First-principles data

| Compound | Case | Method | Remark | Arrhenius parameter Ea of molecular desorption at 250 °C [eV] | Decadic logarithm of the molecular desorption rate constant in s⁻¹ at 150 °C | Decadic logarithm of the molecular desorption rate constant in s⁻¹ at 250 °C | Decadic logarithm of the molecular desorption rate constant in s⁻¹ at 350 °C | Decadic logarithm of the molecular desorption rate constant in s⁻¹ at 450 °C |
|---|---|---|---|---|---|---|---|---|
| methylated a-SiO₂ (SiOCH model) with 2.8 Si-CH₃ and 1.4 OH per nm² | bis(acetylacetonato)dicarbonylruthenium adsorbed, 1.45 nm² supercell | transition-state theory on ωB97M-V//r2SCAN+rVV10 | not checked against measurements; one patch of a glass that a learned potential made; the slab may have a lower form | 1.07 | 7.0 | 9.4 | 11.1 | 12.2 |